DFT results

At the r2SCAN+rVV10 level, Cu4Y4O4Se3S (#107) (remark: doubtful: it includes the strain energy of another functional's geometry) shows an energy of mixing from YCuOSe and YCuOS in the P4/nmm structure of 1.522 meV/atom.
According to r2SCAN+rVV10, Cu4Y4O4SeS3 (#107) (remark: doubtful: it includes the strain energy of another functional's geometry) has an energy of mixing from YCuOSe and YCuOS in the P4/nmm structure of 1.789 meV/atom.